{"compound": "Al(C2H5)3 on Al/Ni-terminated NiAl(110) at an EtCp precoverage of 3.0 per nm²", "system": "surface cell area 1.64 nm²", "method": "optB88-vdW//rev-vdW-DF2", "remark": "the same calculation in rev-vdW-DF2 missed its lab check on clean surfaces; it may split as it lands", "adsorption energy (negative if bound) [eV]": -1.43}
{"compound": "product complex of the vapor-phase ligand exchange Co(C5H7O2)2 + SiCl4 → Co(C5H7O2)Cl + SiCl3OC(CH3)(CHC(CH3)(O))", "system": "quartet; acac: acetylacetonate", "method": "ωB97X-D3(BJ)", "Si-O distance (bond that the reaction forms) [Å]": 1.71, "Si-O Mayer bond order (bond that the reaction forms)": 1.76}